Computed values

Within r2SCAN+rVV10, Ta3B2(100) on top of LaAsTe(001) is found to have a shortest interatomic distance across the interface of 2.16 Å and an interface dipole potential step ΔV of -0.02 eV.
Within r2SCAN+rVV10, Cu15Si4(100) on top of ScAl3(100) is found to have a work of separation of 3.00 J m-2, a shortest interatomic distance across the interface of 2.42 Å and a ΔΦ (Cu15Si4 relative to ScAl3) of 0.35 eV.
Si substituting for Al or Ga at the Al0.25Ga0.75As/GaAs(001) interface (1.56 × 10¹⁴ atoms per square centimeter) was studied in DFT-r2SCAN, where its dopant energy on the Ga sublattice deep inside GaAs, relative to the primary interface site equals 0.00 eV, its relative energy ΔE (substituting for Ga in GaAs atomic layer 7, main interface site = 0) equals 0.00 eV, its site energy for Ga-site substitution in the third atomic plane of GaAs (referenced to the main interfacial site) equals 0.00 eV, its relative energy E_rel at the gallium site in the 1st atomic plane of GaAs (main interface site taken as zero) equals 0.00 eV, its site energy when replacing gallium in the second atomic layer of Al0.25Ga0.75As, with the main interface site taken as zero equals 0.03 eV and its site energy when replacing aluminum in the second atomic layer of Al0.25Ga0.75As, with the main interface site taken as zero equals 0.00 eV.
Immm Sr2PdO3(001) on Cmce LaOS(110) was studied in r2SCAN+rVV10 with HSE06 band edges, where its VBO (Sr2PdO3 relative to LaOS) equals -0.93 eV and its CBO (Sr2PdO3 relative to LaOS) equals -1.41 eV.
Within DFT-r2SCAN, In3Cr on amorphous HfO2 (remark: a learned potential made the glass) is found to have a vacuum work function of the separated metal slab of 3.896 eV and an unrelaxed interfacial separation energy per unit area of 0.953 J m-2.
the interface between MgGa2 and ZnO(0001) was studied in r2SCAN with HSE06 band edges (remark: this method failed its lab check), where its n-type Schottky barrier equals -1.23 eV and its p-type Schottky barrier equals 3.73 eV.
MoSi2(110) on top of TeO2(110) was studied in r2SCAN+rVV10 (remark: this method failed a lab check: work of separation), where its work of separation equals 1.16 J m-2.
P-6m2 TaN(10-10) on P212121 BaSiO3(001) was studied in r2SCAN+rVV10, where its shortest interatomic distance across the interface equals 1.96 Å and its interface dipole potential step ΔV equals 3.00 eV.